First-principles data

Calculations on TlBiSe$_2$(0001) (R-3m) with DFT (r2SCAN) yield a surface energy per unit area of 0.20 J/m^2.
With DFT (r2SCAN), we obtain for Zr$_3$C$_2$H (P-3m1) (no spin) a mean atomic volume of 13.0 Å³/atom.
With r2SCAN+rVV10, we obtain for HoTeI (Pmmn) a density ρ of 6.17 g/cm^3 and an energy above the lowest-energy combination of other phases of 5 meV atom⁻¹.
With an optimally tuned hybrid with spin-orbit coupling, we obtain for AlNbBr$_8$ (Cmcm) a theoretical energy gap of 3.87 eV.
With band alignment in G0W0 (on r2SCAN's bands), we obtain for MgAl$_2$Po$_4$(100) (I-4) (remark: a learned potential puts a cut that couldn't be used 0.05 J/m² lower) a G₀W₀ ionization energy (IE) of the lowest-energy facet of 6.54 eV and an electron affinity χ at the G_0W_0 level of 4.38 eV.
Calculations on Ag2HgGeS4 (Pc) with hybrid DFT (HSE06) yield a theoretical energy gap of 1.53 eV.
With r2SCAN+rVV10, we obtain for Zn$_2$AsN$_3$ (Cmc2$_1$) a B$_0$ of 174 GPa.
With DFT (r2SCAN), we obtain for Ni$_{13}$Zn$_3$ (I4/mmm) (elements: metals) a minimum anti-site pair energy of 0.12 eV.